DFT results

Task: estimate the r2SCAN+rVV10 result for monoclinic K2TeBr6 in P21/c.
Answer: distance between the nearest tellurium and bromine atoms 2.71 Å and distance between the nearest potassium and bromine atoms 3.29 Å

Task: estimate the r2SCAN+rVV10 result for FrYCuS3 in Cmcm.
Answer: Y 4d orbital occupancy per atom 1.8, Cu 3d orbital occupancy per atom 9.5, copper 3d band centre (filled states only, Fermi level at zero) -2.66 eV, S 3p orbital occupancy per atom 4.9 and sulfur 3p band centre (filled states only, Fermi level at zero) -2.26 eV

Q: What does r2SCAN give for Mn2Pd3Zn in P2/m?
A: The magnetization M is 0.0 μB/atom.

Task: estimate the r2SCAN result for HfZrCo2Zn in Imm2.
Answer: principal EFG component Vzz at the Hf site 5.27 ×10²¹ V/m², η of the EFG at Hf 0.49, absolute value of the nuclear quadrupole coupling constant of hafnium 429 MHz, maximum hafnium nuclear quadrupole resonance (NQR) frequency 89.7 MHz, principal EFG component Vzz at the Zr site 2.07 ×10²¹ V/m² and η of the EFG at Zr 0.70